DFT results

COH adsorbed on N-terminated ε-TaN(10-11); rev-vdW-DF2; shortest bond from adsorbate C to surface Ta: 2.23 Å; C-O bond length within the adsorbate: 1.38 Å; O-H bond length within the adsorbate: 0.98 Å